Calculated properties

formula & space group & method & remark & calculated band gap [eV] \\
\hline
Pb2Cd2S3Te & R3m & AM05 & - & 0.8 \\
Cd2MnO3 & P63mc & r2SCAN & not the ground state & 0.0 \\